Simulation summary

SrAl2Sb2O7 [R-3, No. 148] by r2SCAN+rVV10 -> net magnetization 0.00 μB/atom
TiMoN2 [P-6m2, No. 187], no spin by DFT-HSE06 -> atomic volume 9.5 Å³/atom